Formula	System	Method	Remark	Maximum restoring force on H2O [eV/Å]	H2O height relative to its initial position at maximum force [Å]	off-normal angle of the H2O trajectory as it gets clear of the surface [°]	Lateral center-of-mass kinetic energy of H2O upon detachment from the surface [eV]	Kinetic part of the H2O rovibrational energy at escape [eV]	Slab kinetic energy as H2O clears the surface [eV]
initially bare amorphous HfO2, then modified (added HBr: 5.0 per nm²)	recoil ejection of H2O from the surface, kick along the outward normal to the group H2O as a whole, which has 1 O-Hf bond to the surface and whose O lies 3.60 Å below the highest atom, 1.19 nm² cell at 0 K, one trajectory after a recoil of 4.162 eV	r²SCAN molecular dynamics	may be off, as the trajectory didn't conserve energy well; a learned potential made the glass	2.89	1.05	35	0.13	0.10	1.12
initially clean a-InGaZnO4 carrying 6.0 HCl per square nanometre	recoil ejection of H2O from the surface, H2O launched as a whole with 2.936 eV along the outward normal, its O having 1 bond to surface Ga and lying 1.87 Å below the outermost atom, 1.16 nm² surface cell, T = 0 K, single trajectory	r²SCAN molecular dynamics	may be off, as the trajectory didn't conserve energy well; a learned potential made the glass	1.99	0.62	14	0.02	0.14	0.24